Simulation summary

compound & space group & case & functional & remark & result \\
\hline
SnO2 & - & P substituting for O in a sheet, 4.17% P & r²SCAN & doubtful & ionization potential (IP) 7.53 eV \\
Ti₅Si₃C & P6₃/mcm, hexagonal & neutral antisite carbon on the silicon sublattice, 36-atom supercell & GGA-PBEsol & - & average outward movement of the atoms coordinating the defect site -0.059 angstrom; largest displacement of a host atom 0.236 angstrom \\